Relaxed structures from a DFT study of MoI3 adsorbed on Mo/N-terminated β-Mo2N(001)

They can include metastable forms and reference structures, such as a clean host or a free molecule. Learned potentials proposed many of the starting structures, and made any amorphous part.

A slab (I3Mo73N36), relaxed in rev-vdW-DF2 with the first 72 atoms held:
112
Lattice="12.0037 0 0 -3.0009 9.0027 0 0 0 27.5" pbc="T T F"
Mo 1.511 1.5 6
Mo 7.512 1.5 6
Mo -1.49 4.501 6
Mo 4.511 4.501 6
Mo 1.51 7.502 6
Mo 7.512 7.502 6
N 0.01 0 6.094
N 6.012 0 6.094
N 3.011 3.001 6.094
N 9.013 3.001 6.094
N 0.01 6.002 6.094
N 6.012 6.002 6.094
Mo 4.511 1.5 6.189
Mo 10.513 1.5 6.189
Mo 1.511 4.501 6.189
Mo 7.512 4.501 6.189
Mo -1.49 7.502 6.189
Mo 4.511 7.502 6.189
Mo 3.011 0 7.997
Mo 9.013 0 7.997
Mo 0.01 3.001 7.997
Mo 6.012 3.001 7.997
Mo 3.011 6.002 7.997
Mo 9.013 6.002 7.997
N 1.511 1.5 8.091
N 7.512 1.5 8.091
N -1.49 4.501 8.091
N 4.511 4.501 8.091
N 1.51 7.502 8.091
N 7.512 7.502 8.091
Mo 0.01 0 8.185
Mo 6.012 0 8.185
Mo 3.011 3.001 8.185
Mo 9.013 3.001 8.185
Mo 0.01 6.002 8.185
Mo 6.012 6.002 8.185
Mo 4.511 1.5 9.993
Mo 10.513 1.5 9.993
Mo 1.511 4.501 9.993
Mo 7.512 4.501 9.993
Mo -1.49 7.502 9.993
Mo 4.511 7.502 9.993
N 3.011 0 10.088
N 9.013 0 10.088
N 0.01 3.001 10.088
N 6.012 3.001 10.088
N 3.011 6.002 10.088
N 9.013 6.002 10.088
Mo 1.511 1.5 10.182
Mo 7.512 1.5 10.182
Mo -1.49 4.501 10.182
Mo 4.511 4.501 10.182
Mo 1.51 7.502 10.182
Mo 7.512 7.502 10.182
Mo 0.01 0 11.99
Mo 6.012 0 11.99
Mo 3.011 3.001 11.99
Mo 9.013 3.001 11.99
Mo 0.01 6.002 11.99
Mo 6.012 6.002 11.99
N 4.511 1.5 12.084
N 10.513 1.5 12.084
N 1.511 4.501 12.084
N 7.512 4.501 12.084
N -1.49 7.502 12.084
N 4.511 7.502 12.084
Mo 3.011 0 12.178
Mo 9.013 0 12.178
Mo 0.01 3.001 12.178
Mo 6.012 3.001 12.178
Mo 3.011 6.002 12.178
Mo 9.013 6.002 12.178
Mo -1.407 4.431 13.966
N 0.016 5.997 14.034
N 0.016 0.005 14.052
N 5.998 0.028 14.071
N 3.008 3.002 14.064
N 9.006 3.03 14.074
N 5.99 6.029 14.063
Mo 7.502 7.525 14.114
Mo 1.532 1.464 14.178
Mo 10.499 1.52 14.231
Mo 7.476 1.577 14.199
Mo 4.516 4.49 14.166
Mo 7.438 4.472 14.227
Mo 1.485 7.507 14.169
Mo -1.433 7.569 14.225
Mo 4.489 1.498 14.275
Mo 1.509 4.516 14.259
Mo 4.494 7.51 14.265
Mo 9.11 5.909 15.912
Mo 8.944 0.089 15.97
Mo -0.008 2.975 15.97
Mo 6.009 3.085 16.042
Mo 3.027 6.013 15.975
Mo -0.049 8.956 16.041
Mo 11.956 0.109 16.104
Mo 8.907 2.926 16.137
Mo 2.969 3.054 16.054
N -1.437 4.444 16.101
Mo 5.968 5.983 16.088
Mo 0.038 6.086 16.077
Mo 2.994 8.98 16.057
N 7.326 7.663 16.245
N 1.558 1.515 16.327
N 7.377 1.496 16.346
N 1.555 7.506 16.314
N 4.454 4.518 16.357
Mo 8.265 6.721 17.745
I 10.579 1.47 18.205
I 7.504 4.008 18.493
I -0.923 7.302 18.531
